[r2SCAN meta-GGA] H added to a Zn vacancy near the interface of amorphous HfO2 on amorphous InGaZn4O7, 2.2 Å into the amorphous InGaZn4O7 from interface 1 (remark: one site in one model; a metastable level in HSE06; the glass itself may hold the carrier; the passivant doesn't stay bonded at the defect; the defect moves or rebonds away from this site; includes a wider rearrangement of the stack; the same calculation in HSE06 missed its lab check): defect level (+2/+1) above EV of a-InGaZn4O7 = 0.50 eV
[CCSD(T)//ωB97X-D3(BJ)] gas-phase dissociative ionization e⁻ + ScH(NHMe)2 → Sc(NHMe)2⁺ + H + 2 e⁻ (remark: not checked against measurements): thermochemical threshold Eth(0 K) = 8.78 eV
[BEEF-vdW on rev-vdW-DF2 geometries] bare Ru(0001) surface, ordered monolayer of the thiol C8H18S (R-SH → RS* + ½ H2, R = octyl) (remark: not checked against measurements; a small difference, which magnifies errors): incremental reaction energy per added molecule (3.97 → 4.54 nm⁻², negative if exothermic) = -1.7 eV, incremental reaction energy per added molecule (4.54 → 5.29 nm⁻², negative if exothermic) = -1.0 eV
[RPBE] carbon (C) (space group #227), in shear on (111) along [11-2], other stresses relaxed (remark: the same calculation in r2SCAN missed its lab check): theoretical shear strength at the first true-stress peak = 89.1 GPa